Simulation summary

Calculations on Au migration by the vacancy mechanism in W (Im-3m) (path: the lowest for long-range travel, on W's site, paired with a vacancy of W) with PBEsol (remark: this method missed its lab check) yield a lowest principal component of the activation elastic dipole tensor, transition state minus the orientation average of the ground state (positive if the crystal expands) of -3.4 eV, a middle eigenvalue of ΔP = P_saddle − ⟨P_ground state⟩, with ⟨ ⟩ the average over orientations (positive for lattice expansion) of 2.8 eV and a largest principal value of the saddle-point elastic dipole tensor relative to the orientationally averaged ground-state dipole tensor (positive for lattice expansion) of 6.4 eV. Calculations on the O vacancy in bixbyite diindium trioxide (Ia-3) (charge state q = 0) with HSE06 (partly with r2SCAN force constants) + T-matrix (remark: not checked against measurements; a lower structure may have been missed; this charge state may not be the stable one) yield a minimum resonant phonon-scattering frequency, sharp or broad, from the phase shifts δ(ω) of 2.0 THz. With r2SCAN with semicore states, we obtain for an O atom (bonded to 1 In, 2 Ga and 1 Zn at 1.88 to 2.32 Å) in amorphous oxide with a metal composition of In:Ga:Zn = 1:2:1 (undefected host, quenched structure no. 7) (remark: such values missed their lab check; a learned potential made the glass) an electric quadrupole coupling constant C_Q of the O-17 nucleus of 3.20 MHz. With r2SCAN molecular dynamics, we obtain for the O knock-on in hafnium(IV) oxide (192-atom monoclinic baddeleyite cell at 0 K, a < b < c setting, β = 99°, struck atom bound to 4 Hf, knocked approximately 3° away from [100] and 61° away from a bonded neighbour, with the O atom 2.8 Å ahead lying 1.1 Å off the initial line of flight) a max. PKA displacement (E_PKA = 11.9 eV) of 1.79 Å, a max. PKA displacement (E_PKA = 14.3 eV) of 2.49 Å, a max. PKA displacement (E_PKA = 17.2 eV) of 2.92 Å, a max. PKA displacement (E_PKA = 20.6 eV) of 3.40 Å, a max. PKA displacement (E_PKA = 24.8 eV) of 4.12 Å and a max. PKA displacement (E_PKA = 29.7 eV) of 4.30 Å. With B3LYP-D4/C-PCM, we obtain for the first intermediate in the aqueous cleavage of the Si-O bond of Si(OH)F2-OH by HF2⁻ with NH4⁺ (3 further explicit waters, etchant at 1 mol/L, its parts already together, associative path; at this point: adduct) an interatomic distance r(Si-O) for the bond to the departing group of 1.674 Å. With PBEsol, we obtain for the band of the O-H stretch of weakly hydrogen-bonded OH bonded to Si (the higher in wavenumber of 2 such; 2 modes per cell) at the reacting site before the step O-H* + BCl3 → O-BCl2* + HCl on α-cristobalite SiO2(101) with 4.9 single silanols per nm² (1.6 nm² cell) (remark: not checked against measurements; rough, from few k-points) an IR intensity per cell summed over both in-plane directions of 790 km/mol. With r2SCAN+rVV10, we obtain for the band of the O-H stretch of OH bonded to three Y (2 modes per cell) at the reacting site before the step O-H* + MoO2Cl2 → O-MoO2Cl* + HCl on hydroxylated bixbyite Y2O3(111), with 3.1 bridging OH per nm² (1.9 nm² cell) (remark: not checked against measurements) an infrared band strength per cell for out-of-plane polarisation of 20 km/mol. Calculations on the aqueous reaction H2O + H16GeSi9 (SMILES [SiH2]1[SiH]2[SiH2][SiH]3[SiH2][SiH]1[SiH2][GeH]([SiH2]2)[SiH2]3) → H18GeOSi9 (SMILES O[SiH2][SiH]1[SiH2][SiH]2[SiH2][GeH2][SiH2][SiH]([SiH2]1)[SiH2]2) (in pure water, 1 M undissociated molecules, continuum solvation only) with LC-ωPBE-D3(BJ)/SMD//B3LYP-D4 (remark: checked against only a few measurements) yield a ΔG_rxn at 25 °C of -4.4 kJ mol⁻¹.